Calculated properties

Task: estimate the hybrid DFT (HSE06) result for Cu2B2S3Se in C2 (C2 order with 42% unlike pairs).
Answer: total energy minus that of the C2 configuration in which 50% of pairs are unlike 1.531 meV per atom

Task: estimate the DFT (r2SCAN) result for ordered HgGeP0.5As1.5 in Pc, monoclinic.
Answer: total energy minus that of the C2 configuration in which 50% of pairs are unlike 1.317 meV per atom